Calculated properties

According to PBEsol, neutral antisite nickel on the aluminum sublattice (NiAl) in Al2AgNi in P4/mmm (32-atom supercell, elemental reference states) has a formation enthalpy of 0.31 eV.
At the r2SCAN+D4 level, a neutral Cd vacancy (site 3 of 4) in Cd4ZnS4Se in Cm (30-atom cell, from the pure elements) (remark: doubtful) shows a formation enthalpy of 4.43 eV.
At the PBEsol level, the neutral phosphorus vacancy (VP) (next to 4 In) in AlIn5P2As4 in P3m1 (48-atom supercell, elemental reference states) shows a formation enthalpy of 2.24 eV.
At the TM level, the neutral sulfur vacancy (VS) (site 2 of 3) in CrLa3BeS7 in P6_3 (24-atom supercell, elemental reference states) (remark: not the ground state; doubtful: it includes the strain energy of another functional's geometry) shows a formation enthalpy of 3.59 eV.
According to PBEsol, a neutral As vacancy in Ga2Al2P3As in Pm (32-atom cell, from the pure elements) has a formation enthalpy of 3.34 eV.
At the MS1 level, neutral antisite nickel on the gallium sublattice (NiGa) (4-fold site) in Ga2NiPtSr in P4/nmm (30-atom supercell, elemental reference states) (remark: doubtful: it includes the strain energy of another functional's geometry) shows a formation enthalpy of 1.56 eV.
At the MACE-MPA-0 (machine-learned potential) level, a neutral In vacancy (site 4 of 7) in In7As3Sb4 in Cm (42-atom cell, from the pure elements) shows a formation enthalpy of 1.11 eV.
At the optPBE-vdW level, a neutral potassium interstitial defect (K_i) in tungsten diarsenide in C2/m (arsenic-rich, 36 atoms/cell) (remark: doubtful: it includes the strain energy of another functional's geometry) shows a formation enthalpy of 8.30 eV.
At the vdW-DF2 level, the neutral indium vacancy (VIn) (site 1 of 3) in InScN2 in P4mm (48-atom supercell, elemental reference states) (remark: doubtful: it includes the strain energy of another functional's geometry) shows a formation enthalpy of 2.52 eV.
At the HSE06 level, the neutral niobium vacancy (VNb) (next to 1 Ge, 7 Mo and 6 Nb) in Mo5Nb6Ge in C2/m (24-atom supercell, elemental reference states) (remark: doubtful: it includes the strain energy of another functional's geometry) shows a formation enthalpy of 4.90 eV.
According to HSE06, the neutral sulfur vacancy (VS) (site 2 of 3) in GaInS3 in P6_1 (30-atom supercell, elemental reference states) has a formation enthalpy of 2.16 eV.
At the HSE06 level, a neutral C interstitial in MgRh2Al in Fm-3m (32-atom cell, from the pure elements) (remark: doubtful: it includes the strain energy of another functional's geometry) shows a formation enthalpy of 3.04 eV.
At the PBEsol level, the neutral germanium vacancy (VGe) (site 1 of 4) in Ge2Si5 in Cm (silicon-rich, 42 atoms/cell) (remark: doubtful: it relaxed to a cell whose proportions differ from the given one's by over 8%) shows a formation enthalpy of 2.63 eV.
At the PBEsol level, neutral antisite carbon on the nitrogen sublattice (CN) (site 3 of 3) in ZrHf4C2N3 in I4mm (50-atom supercell, elemental reference states) shows a formation enthalpy of 1.52 eV.
At the PBEsol level, a neutral Na vacancy (16-fold site) in Na2AuSn3 in P63/mmc (24-atom cell, from the pure elements) shows a formation enthalpy of 1.16 eV.
At the PBEsol level, a neutral Si-on-Ge antisite in Si4C3Ge in Pm (32-atom cell, from the pure elements) shows a formation enthalpy of -0.25 eV.
According to PBEsol, a neutral Br interstitial in Fr4ClBr3 in Pm-3m (32-atom cell, from the pure elements) has a formation enthalpy of 1.07 eV.
According to r2SCAN+rVV10, the neutral magnesium vacancy (VMg) in Al2MgSe4 in I-4 (35-atom supercell, elemental reference states) (remark: doubtful: it includes the strain energy of another functional's geometry) has a formation enthalpy of 5.23 eV.
According to PBEsol, the neutral lanthanum vacancy (VLa) in Ni4La2MgGe3 in P-4m2 (30-atom supercell, elemental reference states) has a formation enthalpy of 4.25 eV.
According to r2SCAN, neutral antisite zirconium on the gallium sublattice (ZrGa) in SnGaZr4C2 in P-6m2 (32-atom supercell, elemental reference states) has a formation enthalpy of 1.86 eV.
At the LDA level, a neutral oxygen interstitial defect (O_i) in Rh6Hf2C in Fm-3m (36-atom supercell, elemental reference states) (remark: doubtful: it includes the strain energy of another functional's geometry) shows a formation enthalpy of -0.75 eV.
According to r2SCAN+rVV10, the neutral sulfur vacancy (VS) in In2Ba3O4S2 in I4/mmm (33-atom supercell, elemental reference states) has a formation enthalpy of 2.90 eV.
At the MACE-MPA-0 (machine-learned potential) level, a neutral Ta vacancy (next to 12 Fe, 1 Ga and 3 Nb) in Ta2NbFe8Ga in P3m1 (36-atom cell, from the pure elements) shows a formation enthalpy of 3.23 eV.
According to HSE06, neutral interstitial phosphorus (P_i) in Ga4In2P3As3 in P-4m2 (24-atom supercell, elemental reference states) (remark: doubtful: it includes the strain energy of another functional's geometry) has a formation enthalpy of 3.19 eV.